bare TiN(100), surface Ti atom (bonded to 5 N, and to Si of the adsorbate; 0.1 Å below the adsorbate-free surface's top heavy atom) beside reacted SiBr4 (split into Br3Si (on Ti) and Br (on Ti)), coverage 0.86 per nm² by PBEsol ΔSCF on r²SCAN+rVV10 geometries (remark: its lab check passed, but had no case like this; its calibration, in a metal, may not carry over; other products may be lower) => E_B(Ti 2p3/2) (E_F = 0, calibrated to one experimental line) 454.76 eV
hydroxylated anatase TiO2(001), with 4.7 terminal OH per nm², surface Ti atom (bonded to 5 O, and to F of the adsorbate; 1.3 Å below the adsorbate-free surface's top heavy atom; one of 2 alike) beside reacted F2 (split into 2 × F (on Ti)), coverage 0.78 per nm² by r²SCAN ΔSCF on r²SCAN+rVV10 geometries (remark: its lab check passed, but had no case like this; the real surface's full reconstruction is left out; its calibration, in a metal, may not carry over; other products may be lower; less sure for a transition metal in a compound) => Ti 2p3/2 BE (vs. E_vac of the adsorbate-free surface, one-point calibration to experiment) 463.52 eV
TiN(111)/o-Hf0.5Zr0.5O2/TiN(111) capacitor with 5.6 excess O atoms/nm², Ti atom (bonded to 3 N at 2.07 to 2.13 Å and 2 O at 2.13 to 2.20 Å; 2.1 Å from the defect's centre; in the electrode's outer plane that the polarization points towards) at an O vacancy (1.5 Å outside the electrode's outer plane that the polarization points towards) in a stack by PBEsol ΔSCF on r²SCAN geometries (remark: atoms' shifts narrowly missed their lab check; one small model of the interface; the oxide has a head-to-head domain wall; includes a wider rearrangement of the stack; atoms move off their sites) => Ti 2p3/2 core-electron binding energy (CEBE) from the Fermi level, with one-line calibration to experiment 455.06 eV, Ti 2p XPS chemical shift from the mean line of the electrode interior in the defect-free stack -0.54 eV, initial-state contribution to the Ti 2p core-level shift relative to the mean line position inside the electrode without the defect -0.44 eV, final-state shift ΔE_final(Ti 2p) from the defect-free electrode-interior average -0.10 eV
bare (0001)-oriented titanium surface, surface Ti atom (bonded to 9 Ti, and to O and C of the adsorbate; level with the adsorbate-free surface's top heavy atom; one of 2 alike) beside reacted HCOOH (split into CHO2 (on Ti) and H (on Ti)), surface concentration Γ = 0.84 nm⁻² by r²SCAN ΔSCF on r²SCAN+rVV10 geometries (remark: its lab check passed, but had no case like this; other products may be lower) => E_B(Ti 2p3/2) (E_F = 0, calibrated to one experimental line) 453.76 eV, XPS chemical shift of Ti 2p3/2 from the substrate component 0.04 eV, initial-state part of BE(Ti 2p3/2) − BE(substrate Ti 2p3/2) 0.10 eV, core-hole screening contribution to the Ti 2p3/2 BE shift relative to the substrate signal -0.06 eV
clean Si(100)-p(2×2) surface with asymmetric dimers, Ti atom (bonded to 4 I, and to Si of the surface) of intact adsorbed TiI4, surface concentration Γ = 0.85 nm⁻² by r²SCAN ΔSCF on r²SCAN+rVV10 geometries (remark: its lab check passed, but had no case like this; its calibration, in a metal, may not carry over; at best metastable, as a reacted form is lower; less sure, as electrons probably drifted into a level that the hole pulls down; about the mean of a spin-split line; less sure for a transition metal in a compound) => Ti 2p3/2 BE (vs. E_vac of the adsorbate-free surface, one-point calibration to experiment) 460.22 eV
AlN(0001) slab with three F adatoms per four first-layer Al atoms, Ti atom (bonded to 4 Cl, and to 2 F of the surface) of intact adsorbed TiCl4, surface concentration Γ = 1.00 nm⁻² by HSE06 ΔSCF on r²SCAN+rVV10 geometries (remark: its lab check passed, but had no case like this; the slab has an unscreened polarization field; the slab's own field lowers the top's lines by roughly 0.55 eV against the substrate's; its calibration, in a metal, may not carry over; a bond of the surface opens; less sure, as electrons probably drifted into a level that the hole pulls down; less sure for a transition metal in a compound) => Ti 2p3/2 BE (vs. E_vac of the adsorbate-free surface, one-point calibration to experiment) 465.09 eV
bare, unpassivated (001) surface of the C54 polymorph of TiSi2, surface Ti atom (bonded to 8 Si, and to P of the adsorbate; 0.1 Å below the adsorbate-free surface's top heavy atom) beside intact adsorbed PCl3, surface concentration Γ = 0.64 nm⁻² by RPBE ΔSCF on r²SCAN+rVV10 geometries (remark: its lab check passed, but had no case like this; the thin slab distorts; the surface is metastable, as it has a lower form; its calibration, in a metal, may not carry over; at best metastable, as a reacted form is lower) => E_B(Ti 2p3/2) (E_F = 0, calibrated to one experimental line) 453.45 eV
bare (111)-oriented gold surface, Ti atom (in Cl3Ti; bonded to 3 Cl, and to 3 Au of the surface) of the adsorbed product of the step TiCl4 → TiCl3* + Cl*, surface concentration Γ = 0.86 nm⁻² by PBEsol ΔSCF on r²SCAN+rVV10 geometries (remark: its lab check passed, but had no case like this; the real surface's full reconstruction is left out; its calibration, in a metal, may not carry over; the product may have lower forms; less sure for a transition metal in a compound) => E_B(Ti 2p3/2) (E_F = 0, calibrated to one experimental line) 455.49 eV
amorphous HfO2 between Ti3AlC(001) electrodes, Ti atom (bonded to 1 H at 1.97 Å, 1 C at 2.16 Å, 1 O at 2.29 Å and 3 Al at 2.64 to 3.20 Å; bonded to the added H; in the electrode's outer plane) at interstitial H (0.9 Å outside the electrode's outer plane) in a stack by LAK ΔSCF on r²SCAN geometries (remark: atoms' shifts narrowly missed their lab check; one small model of the interface; the stack's own moments are left out) => Ti 2p3/2 core-electron binding energy (CEBE) from the Fermi level, with one-line calibration to experiment 454.35 eV, Ti 2p XPS chemical shift from the mean line of the electrode interior in the defect-free stack 0.18 eV
TiN(001)/amorphous ZrO2/TiN(001) with an excess of 5.2 O atoms nm⁻², Ti atom (bonded to 5 N at 2.00 to 2.16 Å and 1 F at 2.10 Å; bonded to the added F; in the electrode's outer plane) at F on O's site (1.9 Å into the amorphous ZrO2 from the electrode's outer plane) in a stack by PBEsol ΔSCF on r²SCAN geometries (remark: atoms' shifts narrowly missed their lab check; one small model of the interface) => Ti 2p3/2 core-electron binding energy (CEBE) from the Fermi level, with one-line calibration to experiment 455.92 eV, Ti 2p XPS chemical shift from the mean line of the electrode interior in the defect-free stack 0.39 eV, initial-state contribution to the Ti 2p core-level shift relative to the mean line position inside the electrode without the defect 0.42 eV, final-state shift ΔE_final(Ti 2p) from the defect-free electrode-interior average -0.03 eV
metal-insulator-metal stack of monoclinic (010) HfO2 with (001) TiN electrodes and an additional oxygen dose of 7.5 × 10¹⁴ atoms/cm², added Ti atom (bonded to 6 O at 1.92 to 2.05 Å; 2.9 Å into the monoclinic HfO2(010) from the electrode's outer plane) at Ti on Hf's site (2.9 Å into the monoclinic HfO2(010) from the electrode's outer plane) in a stack by PBEsol ΔSCF on r²SCAN geometries (remark: atoms' shifts narrowly missed their lab check; one small model of the interface; a final state screened by an electron from the metal, up to 1 eV under the poorly screened one) => Ti 2p3/2 core-electron binding energy (CEBE) from the Fermi level, with one-line calibration to experiment 457.15 eV, Ti 2p XPS chemical shift from the mean line of the electrode interior in the defect-free stack 1.58 eV, initial-state contribution to the Ti 2p core-level shift relative to the mean line position inside the electrode without the defect 1.13 eV, final-state shift ΔE_final(Ti 2p) from the defect-free electrode-interior average 0.45 eV
amorphous InGaZnO4 with 6.9 OH per nm², Ti atom (in C6H14O2Ti; bonded to 2 O, and to 2 O of the surface) of the adsorbed product of the step O-H* + O-Ti(OiPr)3* → (O)2Ti(OiPr)2* + iPrOH (earlier: Ti(OiPr)4 binds at O-H and loses OiPr as iPrOH), coverage 0.86 per nm² by PBEsol ΔSCF on r²SCAN+rVV10 geometries (remark: its lab check passed, but had no case like this; one small patch, and a learned potential made the glass; the surface is metastable, as it has a lower form; its calibration, in a metal, may not carry over; the product may have lower forms; less sure for a transition metal in a compound) => Ti 2p3/2 BE (vs. E_vac of the adsorbate-free surface, one-point calibration to experiment) 461.39 eV